Simulation summary

Formula; System; Method; Angle of the new bond relative to the bond to the leaving group [deg]
second intermediate in the aqueous cleavage of the Hf-O bond of Hf(OH)3-OTi(OH)3 (a cluster model of doped or mixed HfO2) by HF; "3 further explicit waters, etchant at 1 mol/L, a path on which the metal first binds the new group; at this point: with the bond whole and a new group other than water on the metal"; B3LYP-D4/C-PCM; 92
second intermediate in the aqueous cleavage of the Ge-O bond of Ge(OH)3-OH by HF; "3 further explicit waters, etchant at 1 mol/L, associative path; at this point: adduct"; B3LYP-D4/C-PCM; 178